First-principles data

Within ωB97X-D3(BJ), gaseous (CH3)2NNH2 is found to have a molecular dipole moment of 1.70 D. gaseous PtH2 (name: platinum dihydride) was studied in ωB97M-V without VV10//ωB97X-D3(BJ), where its molecular dipole moment equals 1.78 D. an isolated Mo⁰–Tc⁰ atom pair (lowest electronic state found, positive if the Tc end is positive) was studied in scalar-relativistic r2SCAN, where its electric dipole moment μ(r = 0.7 Å) equals -1.13 D, its electric dipole moment μ(r = 0.8 Å) equals -0.70 D, its electric dipole moment μ(r = 0.9 Å) equals -0.73 D, its electric dipole moment μ(r = 1 Å) equals -0.76 D, its electric dipole moment μ(r = 1.1 Å) equals -0.76 D and its electric dipole moment μ(r = 1.2 Å) equals -0.68 D. Within ωB97M-V without VV10//ωB97X-D3(BJ), gaseous IrCp2 (name: bis(cyclopentadienyl)iridium) is found to have a molecular dipole moment of 0.01 D. gaseous BMe(NH2)2 was studied in PBE0-D3(BJ), where its dipole moment μ equals 1.03 D, its orbital energy of the HOMO equals -6.82 eV, its calculated HOMO–LUMO gap equals 6.55 eV, its vibrational zero-point energy equals 248.9 kJ mol⁻¹, its standard molar entropy at 298 K equals 304 J/(mol K) and its harmonic frequency of the strongest IR band equals 371 cm⁻¹. gaseous Si(NMe2)(OMe)3 (name: (dimethylamino)trimethoxysilane) was studied in ωB97M-V without VV10//ωB97X-D3(BJ), where its molecular dipole moment equals 0.89 D. gaseous Al(C2H5)2(CH3) was studied in ωB97X-D3(BJ), where its molecular dipole moment equals 0.10 D. Within ωB97X-D3(BJ), gaseous Al(CH3O)Cl2 is found to have a molecular dipole moment of 1.83 D. gaseous Rh(hfac)(C2H4) (name: (ethylene)(hexafluoroacetylacetonato)rhodium) was studied in ωB97M-V without VV10//ωB97X-D3(BJ), where its molecular dipole moment equals 2.27 D. gaseous W(C10H16Si)(CO)3 (C10H16Si has SMILES Cc1ccc([Si](C)(C)C)cc1) (from the crystal with space group P21/c, 4 formula units per primitive cell, hypothetical packing copied from the Cr analogue) was studied in rev-vdW-DF2, where its molecular dipole moment equals 6.65 D and its mean r(W–C) equals 2.227 Å. Within PBE0-D3(BJ), gaseous Fe(triaz)2 (triaz: 1,3-diisopropyltriazenido) is found to have a dipole moment μ of 0.01 D, an orbital energy of the HOMO of -5.83 eV, a calculated HOMO–LUMO gap of 4.76 eV, a vibrational zero-point energy of 1069.8 kJ mol⁻¹, a standard molar entropy at 298 K of 730 J/(mol K) and a harmonic frequency of the strongest IR band of 1394 cm⁻¹. gaseous [ZrH4]2 was studied in PBE0-D3(BJ), where its dipole moment μ equals 5.37 D, its orbital energy of the HOMO equals -7.63 eV, its calculated HOMO–LUMO gap equals 4.44 eV, its vibrational zero-point energy equals 136.7 kJ mol⁻¹, its standard molar entropy at 298 K equals 333 J/(mol K) and its harmonic frequency of the strongest IR band equals 1573 cm⁻¹. Within ωB97M-V without VV10//ωB97X-D3(BJ), gaseous SnH3(NEt2) (name: (diethylamido)trihydridotin) is found to have a molecular dipole moment of 0.55 D. Within PBE0-D3(BJ), gaseous MoBr3 is found to have a dipole moment μ of 0.00 D, an orbital energy of the HOMO of -7.13 eV, a calculated HOMO–LUMO gap of 3.49 eV, a vibrational zero-point energy of 6.4 kJ mol⁻¹, a standard molar entropy at 298 K of 373 J/(mol K) and a harmonic frequency of the strongest IR band of 332 cm⁻¹. Within rev-vdW-DF2, gaseous Sc(C5Me5)2(allyl) (from the crystal with space group I-4, 4 formula units per primitive cell, hypothetical packing copied from the Lu analogue) is found to have a molecular dipole moment of 1.53 D and a mean r(Sc–C) of 2.518 Å. Within ωB97M-V without VV10//ωB97X-D3(BJ), gaseous CoFCl2 (name: dichlorofluorocobalt) is found to have a molecular dipole moment of 0.64 D. Within ωB97X-D3(BJ), gaseous RuH(PhEt)I (PhEt: ethylbenzene) is found to have a molecular dipole moment of 6.36 D. Within ωB97M-V without VV10//ωB97X-D3(BJ), gaseous MnO3Cl (name: chlorotrioxomanganese) is found to have a molecular dipole moment of 0.07 D. gaseous CoCl2(thf) (thf: tetrahydrofuran) was studied in PBE0-D3(BJ), where its dipole moment μ equals 6.88 D, its orbital energy of the HOMO equals -7.54 eV, its calculated HOMO–LUMO gap equals 4.99 eV, its vibrational zero-point energy equals 318.7 kJ mol⁻¹, its standard molar entropy at 298 K equals 445 J/(mol K) and its harmonic frequency of the strongest IR band equals 909 cm⁻¹. Within ωB97X-D3(BJ), gaseous RuHF4 is found to have a molecular dipole moment of 0.58 D. an isolated pair of neutral As and Pb atoms (lowest electronic state found, positive if the Pb end is positive) was studied in scalar-relativistic r2SCAN, where its electric dipole moment μ(r = 0.8 Å) equals -0.99 D, its electric dipole moment μ(r = 0.9 Å) equals -0.62 D, its electric dipole moment μ(r = 1 Å) equals -0.42 D, its electric dipole moment μ(r = 1.1 Å) equals -0.19 D, its electric dipole moment μ(r = 1.2 Å) equals 0.03 D and its electric dipole moment μ(r = 1.3 Å) equals 0.23 D. gaseous MoCl5(NHtBu) (name: (tert-butylamido)pentachloromolybdenum) was studied in ωB97M-V without VV10//ωB97X-D3(BJ), where its molecular dipole moment equals 5.59 D. gaseous SiI3 (name: triiodosilyl radical) was studied in ωB97M-V without VV10//ωB97X-D3(BJ), where its molecular dipole moment equals 0.23 D. Within scalar-relativistic r2SCAN, an isolated Be⁰–Bi⁰ atom pair (lowest electronic state found, positive if the Bi end is positive) is found to have an electric dipole moment μ(r = 0.45 Å) of -1.66 D, an electric dipole moment μ(r = 0.5 Å) of -1.46 D, an electric dipole moment μ(r = 0.6 Å) of -0.95 D, an electric dipole moment μ(r = 0.7 Å) of 0.48 D, an electric dipole moment μ(r = 0.8 Å) of 1.03 D and an electric dipole moment μ(r = 0.9 Å) of 0.52 D.